| formula | space group | system | method | remark | result |
|---|---|---|---|---|---|
| monoclinic BiSbTe3 | P2/m | Mo at an interstitial site, ordered phase of the alloy, optimal growth conditions for incorporation, Mo chemical potential -0.48 eV relative to its elemental reference | r2SCAN+rVV10 with HSE06 band edges | an unsure finite-size correction; a lower state may be missing; not checked against measurements | energy of formation for net charge +3 with the electron chemical potential at the VBM 1.33 eV; energy of formation for net charge +2 with the electron chemical potential at the VBM 1.84 eV; energy of formation for net charge +1 with the electron chemical potential at the VBM 2.20 eV; energy of formation for net charge 0 with the electron chemical potential at the VBM 2.72 eV; defect formation energy at mid-gap 2.24 eV |
| otherwise passivated Si(001)-(2×1):H surface | - | reaction B(C2H5)2* → BH(C2H5)* + C2H4(g) (β-hydride elimination; the group's β H atom goes to the B atom that bore the alkyl) at the two atoms of one dimer (Si-B(C2H5)2 and Si-H), A_cell = 2.36 nm² | HSE06-D3(BJ)//r2SCAN+rVV10 with a ωB97M-V cluster correction | not checked against measurements | reaction energy ΔE with the products at infinite separation 1.64 eV |
| monoclinic hafnium(IV) oxide | P21/c | Ti-for-Hf substitution adjacent to a Sn-for-Hf substitution, +1 charge state, S = 1/2, symmetry close to C1 | DFT-HSE06 | - | summed spin population Σρ(Hf) -0.02 electrons; summed spin population Σρ(O) 1.05 electrons; summed spin population Σρ(Sn) 0.00 electrons; summed spin population Σρ(Ti) -0.04 electrons |
| monoclinic indium gallium zinc oxide | P2/m | Ga monovacancy adjacent to a Hf-for-In substitution, ordered cation arrangement, at the In site with 6 O nearest neighbours, mean distance 2.19 Å, net magnetization 2 μB in charge state 0 and 1 μB in charge state -1 | DD-r2SCAN | one charge is never the lowest (negative U) | ΔQ in the one-dimensional configuration coordinate diagram (0/-1) 3.58 amu^½ Å; maximum displacement of any atom between the q = 0 and q = -1 geometries 0.26 Å |
| HfZrO4 | Pc | Sc on Hf's site next to Si on Hf's site, polar orthorhombic phase, Hf and Zr in alternate (001) planes, charge 0, spin 1/2, about C1 symmetry, nucleus: Sc with 7 O at 2.04 to 2.80 Å, part of the defect, 2.8 Å from the atom with the most spin | DFT-HSE06 | not checked against measurements; a lower, rearranged state exists | nuclear quadrupole coupling constant of ⁴⁵Sc -20.8 MHz; EFG asymmetry (V_xx − V_yy)/V_zz 0.56 |
| reaction HfH(cyclo[CCHCHCHCH])Cp(NH)* → HfH(cyclo[CCHCHCHCH])(Cp)* + NH* on Hf/N-terminated HfN(100) | - | - | RPBE//rev-vdW-DF2 | this method puts whole depositions too far uphill | reaction energy relative to isolated adsorbed species, without coadsorbate interactions 1.45 eV |
| cubic gallium monoarsenide | F-43m | Li_i at the 30° As-core Shockley partial, Burgers vector 1/6⟨112⟩, line along ⟨110⟩, glide plane (111), core structure: glide set, with its core atoms paired along the line, one defect per 16.0 Å of line | DFT-r2SCAN | this method missed its lab check in Si; includes the potential of a charged line, which depends on the cell | binding energy to the dislocation (positive = attractive) for a mid-gap Fermi level, charge state -1 at the core and +1 in the bulk 0.60 eV; E_b to the dislocation (q = +1, E_b > 0 attractive) -0.04 eV |
| monoclinic Au-Al compound AuAl | P21/m | rearranged defect that replaces one Au with C, β = 92° | PBEsol + defect scattering theory | not checked against measurements; less reliable, as a host atom has left its site; another form may be the real one | orientationally averaged specific residual resistivity (dilute limit) 24.9 μΩ cm per at.% |
| wurtzite GaN alloyed with Mg and W at 12.5% and 4.17% of the cation sites, respectively | - | no applied stress, one SQS realization with cell contents Ga40Mg6W2N48 | r2SCAN+rVV10 | - | mean Z*_⊥(N), perpendicular to c -2.61 e; mean Born dynamical charge of N along [0001] or [001] (c axis) -2.77 e |
| SiH3Cl(ads) → SiH2Cl(ads) + H(ads) on TiSi2(111) (C54 phase, Si termination, I precoverage 5.9 nm⁻²) | - | slab cell with a surface area of 1.36 nm² | RPBE//rev-vdW-DF2 | the surface itself rearranges; the layer has a lower arrangement that the search missed; the saddle has no imaginary mode on a rigid slab; the layer rearranges into a higher form than its reference, and a lower one may exist | reverse activation barrier from the separately adsorbed products 0.25 eV |
| bare (110)-oriented RuAl surface | - | ordered monolayer of the phosphonic acid C10H6F17O3P (R-PO(OH)2 → RPO3H* + ½ H2, R = 1H,1H,2H,2H-perfluorodecyl) | r2SCAN+rVV10 on rev-vdW-DF2 geometries | not checked against measurements; r2SCAN+rVV10's magnetism here may be an artefact; a small difference, which magnifies errors | incremental reaction energy per added molecule (2.28 → 2.66 nm⁻², negative if exothermic) -2.3 eV; incremental reaction energy per added molecule (2.66 → 3.19 nm⁻², negative if exothermic) -3.8 eV |
| pristine molybdenum (110) substrate | - | surface Mo atom (bonded to 10 Mo, and to N of the adsorbate; 0.1 Å above the adsorbate-free surface's top heavy atom) beside intact adsorbed HNEtMe, θ = 0.89 nm⁻² | r2SCAN+rVV10 | - | shortest Mo-Mo bond distance 2.72 Å; length of the longest molybdenum–molybdenum bond 3.17 Å; bond length between surface Mo and adsorbate N 2.34 Å |
| SiH3Cl on nickel-terminated δ-Ni2Si(100) (axes b < a < c) with a pre-existing PF3 coverage of 2.9 per nm² | - | slab cell with a surface area of 1.05 nm² | rev-vdW-DF2 | an adsorbed state may be short-lived; it may split as it lands | d_min(Si–Ni), adsorbate Si to surface Ni 2.27 Å; d_min(H–Ni), adsorbate H to surface Ni 1.54 Å; maximum Si-H bond length within the adsorbate 1.81 Å; silicon–chlorine bond length in the adsorbate 2.08 Å |
| Al(CH3)2 adsorbed on Al-terminated γ-TiAl(110) precovered with 17.5 Al per nm² | - | 1.37 nm² cell | RPBE//rev-vdW-DF2 | the same calculation in rev-vdW-DF2 missed its lab check on clean surfaces; an adsorbed state may be short-lived | formation energy w.r.t. Al(s) + CH4(g) + H2(g) 1.25 eV; weakening of adsorption relative to the clean surface (positive if weaker) 0.13 eV |
| orthorhombic titanium monosilicide | Pnma | Fe_{i} diffusion, setting with b shortest and a longest | PBEsol on r2SCAN geometries | not checked against measurements | migration energy along [010] 1.56 eV; E_m (3D) 2.08 eV; highest saddle-point energy along the Fe diffusion path relative to bulk Fe 3.51 eV |
| SiO2(101) (α-cristobalite, single SiOH: 4.9 nm⁻²) | - | C atom (in a molecule with no bond to the surface; bonded to 3 H and C; one of 2 alike) of intact adsorbed Et2S, θ = 0.61 nm⁻² | r2SCAN ΔSCF on r2SCAN+rVV10 geometries | its lab check passed, but had no case like this | C 1s core-level binding energy (CLBE, from the surface's pre-adsorption vacuum level, aligned to one measured peak) 290.24 eV |